First-principles data

At the r2SCAN level, Zr2Re7N14 in Ama2 shows a density of 10.44 g/cm³, a formation energy ΔEcp relative to the most competing phases of -9 meV atom⁻¹, an atomization energy per atom of 6.20 eV/atom and a D(EF) of 0.10 per eV per atom. At the r2SCAN level, KBa₅BiZn₃Ge₅O₂₁ in P2₁ shows a density of 5.08 g/cm³, a formation energy ΔEcp relative to the most competing phases of 60 meV atom⁻¹ and an atomization energy per atom of 4.84 eV/atom. According to r2SCAN, nickel monosilicide (NiSi) in Cmcm has a density of 5.92 g/cm³, an atomization energy per atom of 4.95 eV/atom and a D(EF) of 0.351 per eV per atom. As measured, NiSi (B31 (MnP type), Pnma) has a density of 5.86 g/cm³. At the r2SCAN+U level, ReCu₃Sr₄O₁₂ in I4/mmm shows a density of 6.47 g/cm³ and a D(EF) of 0.243 per eV per atom. According to r2SCAN, Ge₅V₆O₂₅ in R3̄ has a density of 3.16 g/cm³, a formation energy ΔEcp relative to the most competing phases of 37 meV atom⁻¹ and an atomization energy per atom of 5.46 eV/atom. According to r2SCAN, Pd₄₄Fe₁₅B in P4/m has a density of 10.71 g/cm³, a formation energy ΔEcp relative to the most competing phases of 39 meV atom⁻¹, an atomization energy per atom of 4.40 eV/atom and a D(EF) of 0.43 per eV per atom. At the PBEsol level, Be₂Pt₃Th in P6/mmm shows a density of 15.25 g/cm³, a formation energy ΔEcp relative to the most competing phases of -7 meV atom⁻¹ and a D(EF) of 0.46 per eV per atom. According to r2SCAN, GeN in P3m1 has a density of 4.92 g/cm³ and an atomization energy per atom of 4.29 eV/atom. According to r2SCAN+rVV10, tellurium(IV) oxide (TeO₂) in P2₁2₁2₁ has a density of 5.84 g/cm³, a formation energy ΔEcp relative to the most competing phases of -60 meV atom⁻¹ and an atomization energy per atom of 3.85 eV/atom. In the lab, TeO2 (P41212) shows a density of 5.9 g/cm³ and a cohesive energy of 3.57 eV per atom (heats of formation). At the r2SCAN+rVV10 level, MgLiCs₂AsTe in P2₁/m shows a density of 4.30 g/cm³, a formation energy ΔEcp relative to the most competing phases of 37 meV atom⁻¹ and an atomization energy per atom of 2.79 eV/atom. According to r2SCAN+U, GaInFeO₄ in P2/m has a density of 6.08 g/cm³ and a formation energy ΔEcp relative to the most competing phases of 5 meV atom⁻¹. According to r2SCAN, Pu₄Ge₃ in I4̄3d has a density of 11.65 g/cm³, a formation energy ΔEcp relative to the most competing phases of 27 meV atom⁻¹, an atomization energy per atom of 4.19 eV/atom and a D(EF) of 0.89 per eV per atom.